Simulation summary

GGA-PBEsol run on gallium scandium oxide (Ga₃ScO₆) [Cm, no. 8] finished: ⟨d⟩ from the Sc site to its 6 NNs = 2.097 angstrom